Computed values

Calculations on an O atom (neighbours Zn at 1.92 Å (which has 5 O), Zn at 1.94 Å (4 O), Ga at 1.95 Å (4 O), Zn at 2.02 Å (4 O); 3.64 Å from the defect) at interstitial H (charge -1; as H on metal; nearest metals Zn at 1.6 Å, Ga at 1.7 Å, Ga at 3.1 Å, Zn at 3.2 Å and Zn at 3.4 Å) in amorphous gallium-zinc oxide (1:5 Ga:Zn) with LAK on r2SCAN geometries (remark: such values missed their lab check; a learned potential made the glass; usually not the lowest form at this charge) yield a ¹⁷O quadrupolar coupling constant C_Q of 1.58 MHz and an asymmetry parameter of the nuclear quadrupole interaction of 0.52.

With one-shot HSE06 on r2SCAN+rVV10 orbitals and geometries, we obtain for a free-standing (111) film of 3 cation layers cut from polar orthorhombic (Pca21) HfO2 (polar axis c, with 4 × (O replaced by 2 F) on each face per 45 Å² cell) (remark: this method missed its lab check; it may have no barrier to the lower form; only metastable; the k-mesh can miss a band edge) an ionisation energy from the bulk band edge (polarisation's positive face) of 10.12 eV and an ionization energy (IE) from the bulk VBM at the face with negative polarization charge of 10.76 eV.

Calculations on wurtzite-type AlN with calcium substituted on 25% and germanium on 25% of the cation sites (stress-free, one Al24Ca12Ge12N48 SQS, most favourable unconstrained ferroelectric reversal path identified in a cell of 48 f.u.) with PBEsol (remark: not checked against measurements) yield an activation barrier for ferroelectric switching of 38.9 meV per formula unit.

With r2SCAN+rVV10, we obtain for the etch step (*Si)(*SiH)2Si• + BCl3(g) → (*Si)(*SiH)2SiCl + BCl2(g) (the dangling bond taking Cl from BCl3) on (110)-oriented silicon in which every top surface atom carries one H atom (A_cell = 1.25 nm²) (remark: this method missed its lab check on barriers; semilocal DFT tends to lower or remove radicals' barriers) an activation energy from the adsorbed state of 0.93 eV, an ETS (relative to separated reactants) of 0.64 eV, a backward activation energy Ea,b (adsorbed products as reference) of 0.10 eV and a largest forward energy span between any two states of the reaction profile, including desorption of 1.09 eV.

With G0W0@ωB97X-D3(BJ)//ωB97X-D3(BJ), we obtain for gaseous NiBr (name: nickel monobromide) (remark: not checked against measurements) an electron binding energy of occupied level 7, numbered downward from the highest with degenerate levels taken together of 11.1 eV, an electron binding energy of occupied level 8, numbered downward from the highest with degenerate levels taken together of 11.3 eV, an electron binding energy of occupied level 9, numbered downward from the highest with degenerate levels taken together of 11.3 eV, an electron binding energy of occupied level 10, numbered downward from the highest with degenerate levels taken together of 11.7 eV, an electron binding energy of occupied level 11, numbered downward from the highest with degenerate levels taken together of 11.7 eV and an electron binding energy of occupied level 12, numbered downward from the highest with degenerate levels taken together of 12.5 eV.

With rev-vdW-DF2, we obtain for rhombohedrally stacked bilayer WSi2N4 (AbBcBbA–BcCaCcB) (with -4% biaxial strain applied, stacking notation starts at the bottom, capitals mark anions) (remark: not checked against measurements) a VBM energy with the top-side vacuum level set to zero of -5.748 eV and an EC − E_vac,top of -3.230 eV.

With r²SCAN, we obtain for cobalt aluminide in Pm-3m, no. 221 (tensile loading in the [110] direction, uniaxial stress state) (remark: run without spin, though a magnetic state lies lower at the highest stress; past the first instability in r2SCAN) a [001] lateral strain at a longitudinal tensile strain of 27.5% of -3.5 % and a [001] lateral strain at a longitudinal tensile strain of 30% of -3.5 %.

With HSE06 on r2SCAN geometries, we obtain for an In atom (bonded to 5 O; to 6 O without the defect; 3.07 Å from the defect) at an O vacancy (charge 0; the missing O was bonded to 2 In and 2 Zn; nearest metals In at 1.5 Å, Zn at 1.8 Å, Zn at 2.2 Å, Ga at 3.0 Å and In at 3.1 Å) in amorphous In-Ga-Zn oxide (In:Ga:Zn = 1:1:4) (remark: such values missed their lab check, which had only other elements; a learned potential made the glass) a nuclear quadrupole interaction constant C_Q(¹¹⁵In) of 235 MHz.

Calculations on the reaction SiH3N(CH3)2* → SiH2N(CH3)2* + H* on Si-terminated CoSi2(111) precovered with 3.6 CO per nm² (slab cell with a surface area of 1.12 nm²) with harmonic transition-state theory on r2SCAN+rVV10//rev-vdW-DF2 (remark: the same calculation in rev-vdW-DF2 missed its lab check on clean surfaces' barriers; any barrier to entering the layer is left out; may be too fast, as any rise to the separated fragments isn't counted) yield a base-10 logarithm of the reaction probability per incident gas molecule at 300 °C, if not blocked by the layer of -1.7.

With r²SCAN, we obtain for a free-standing 0.23 nm thick (100) film of ZrN in Fm-3m (1 atomic layer) (remark: magnetic here, unlike the bulk, perhaps spuriously; functionals differ widely on its moments; another spin state competes) a DOS at EF of 0.493 states/(eV atom).

With LAK on r2SCAN geometries, we obtain for an O atom (bonded to 2 In and 2 Ga; 3.15 Å from the defect) at an O vacancy (charge +2; the missing O was bonded to 3 Ga; nearest metals Ga at 1.7 Å, Ga at 2.1 Å, Ga at 2.2 Å, Ga at 2.5 Å and Ga at 3.3 Å) in amorphous indium-gallium oxide (1:5 In:Ga) (remark: such values missed their lab check; a learned potential made the glass) a ¹⁷O quadrupolar coupling constant C_Q of 1.78 MHz.

Calculations on an added Co atom in a-La2Hf2O7 (Fermi level at the middle of the band gap) with HSE06 on r2SCAN geometries (remark: not checked against measurements; a learned potential made the glass) yield a q of the most stable charge state of 2 e.

Calculations on the reaction Si2Cl6 → SiCl3* + SiCl3* (dissociative adsorption; SiCl3 = trichlorosilyl) on anatase TiO2(101), bare (A_cell = 1.16 nm²) with transition-state theory on r2SCAN+rVV10 (remark: this method missed its lab check on barriers) yield a log10 of the pseudo-first-order rate constant (s⁻¹) for reaction of a free site with the gas at 1 Torr and 100 °C of -6.4, a log10 of the pseudo-first-order rate constant (s⁻¹) for reaction of a free site with the gas at 1 Torr and 200 °C of -5.2, a log10 of the pseudo-first-order rate constant (s⁻¹) for reaction of a free site with the gas at 1 Torr and 300 °C of -4.4, a log10 of the pseudo-first-order rate constant (s⁻¹) for reaction of a free site with the gas at 1 Torr and 400 °C of -3.8, a log10(k/s⁻¹) from the adsorbed state at 100 °C of -3.7 and a log10(k/s⁻¹) from the adsorbed state at 200 °C of -0.2.

Calculations on an interstitial Cu atom (Cu_i) in Al3 As4 In1 in P-43m, no. 215 (ordered alloy) with HSE06 (remark: a lower state may be missing; this method missed its lab check) yield a most positive thermodynamically stable charge state of 1 e.

With ωB97M(2) with measured sublimation enthalpies and rev-vdW-DF2's formation energy of the solid, we obtain for the reaction Sc(acac)3(g) + SiH3Cl(g) → ScSi(s) + 9/4 CH3C(O)CHCCH2(g) + 15/4 CO(g) + 19/4 H2(g) + HCl(g) (acac: acetylacetonate) (remark: the same calculation in ωB97M-V missed its lab check) a ΔrH(298 K) of 13.58 eV.

Calculations on an ordered monolayer of the phosphonic acid C7H9O3P (R-PO(OH)2 → RPO3H* + H*, R = benzyl, H* on a surface anion) on clean α-Al2O3(0001) surface (grafting density 3.41 molecules/nm², 2 per simulation cell) with BEEF-vdW on rev-vdW-DF2 geometries (remark: this kind of calculation missed its lab check; such changes were mostly too negative; protons moved, so the layer isn't quite the equation's product; includes a rearrangement of the surface) yield a work function shift ΔΦ on coating (vacuum-level step, excluding band bending) of -0.16 eV.